DFT results

beta-N$_{4}$Si$_{3}$ (space group P6$_{3}$/m), point defect Bi$_\text{Si}$, relaxed off-site Bi, interstitial–vacancy-like configuration, defect charge -1 | r2SCAN meta-GGA | displacement of Bi from the lattice site 1.85 Å